Computed values

compound & symmetry & functional & result & measured \\
\hline
tetragonal TaNb$_{14}$Rh & P4/mmm, #123 & DFT-r2SCAN & colour parameter L* 83; a* 2; b* coordinate in CIELAB colour space 3; metric chroma C*$_{ab}$ 4 & - \\
orthorhombic Rb$_{2}$Pu$_{2}$O$_{7}$ & Imma, #74 & r2SCAN+U & mean Bader atomic volume of rubidium 25.1 Å^3; mean Bader atomic volume of plutonium 14.2 Å^3; mean Bader atomic volume of oxygen 15.8 Å^3 & - \\
Pt6GaSn & P4/mmm & DFT-r2SCAN & abs. cross section per particle volume (small sphere in water, 400–700 nm) 9.3 μm²/μm³; abs. cross section per particle volume (small sphere in water, 700–1350 nm) 2.1 μm²/μm³ & - \\
Li2YInS4 & P2/m & r2SCAN shifted to the HSE06 gap & calculated absorption onset energy minus bandgap 0.38 eV; lowest photon energy with direct absorption coefficient α$_{dir}$ ≥ 10 μm⁻¹ 3.56 eV; linear absorption coefficient (direct transitions, 589 nm) 0.00 per μm; η$_{max}$ of an ideal 0.5 μm thick solar cell (direct transitions only) 7.9 % & - \\
rhombohedral Pt$_{3}$GaB & R32, #155 & DFT-r2SCAN & electronic density of states N(E$_{F}$) with SO coupling 0.28 per eV per atom & - \\
monoclinic C$_{14}$H$_{4}$N$_{2}$O$_{8}$Pb$_{2}$ & C2/c, #15 & r2SCAN+rVV10 & calculated band-gap energy 2.3 eV & - \\
MgPd14Sn & P4/mmm & DFT-r2SCAN & interband contribution to ε$_{2}$ at 0.5 eV 94; interband contribution to ε$_{2}$ at 0.75 eV 65; interband contribution to ε$_{2}$ at 1 eV 45; interband contribution to ε$_{2}$ at 1.25 eV 34; interband contribution to ε$_{2}$ at 1.5 eV 27; interband contribution to ε$_{2}$ at 2 eV 18 & - \\
cubic thorium monophosphide & Fm$\bar{3}$m, #225 & DFT-r2SCAN & shear modulus of elasticity 57.7 GPa; Young's modulus (Y) 149 GPa; Poisson ratio 0.29; theoretical density 8.64 g/cm^3; K 117 GPa; universal elastic anisotropy index 2.0 & density 8.81 g/cm³ (NaCl type, 298 K, P-deficient), bulk modulus 137 GPa \\